First-principles data

formula; method; remark; result
CH3CH(CH3)CH3* → CH3C(CH3)CH3* + H* on Ru(10-15); harmonic transition-state theory on RPBE//rev-vdW-DF2; -; "log10 of the reverse rate coefficient in s⁻¹ per surface site at 300 °C, for unit coverages of the reacting species 6.9; log10 of the reactive uptake coefficient per gas-surface collision at T = 300 °C -10.5"
the reaction SiI* → I* + Si* on Si/Ti-terminated C54-TiSi2(131) (axes a < b < c); harmonic transition-state theory on optB88-vdW//rev-vdW-DF2; the same calculation in rev-vdW-DF2 missed its lab check on barriers; log10 of the reverse rate coefficient in s⁻¹ per surface site at 300 °C, for unit coverages of the reacting species 0.3
the reaction MoI4* + SiI3* → MoI3* + SiI4* on Si-terminated tetragonal MoSi2(112); harmonic transition-state theory on RPBE//rev-vdW-DF2; "an adsorbate has partly split; close to its periodic image, so may depend on the cell's size; only an estimate, as no saddle converged"; log10 of the reverse rate coefficient in s⁻¹ per surface site at 300 °C, for unit coverages of the reacting species -9.6
the reaction Rh(PF3)4* → Rh(PF3)3* + PF3* on Rh(111); harmonic transition-state theory on RPBE//rev-vdW-DF2; a bond is so stretched that an adsorbate may be little more than its pieces; log10 of the reverse rate coefficient in s⁻¹ per surface site at 300 °C, for unit coverages of the reacting species -6.6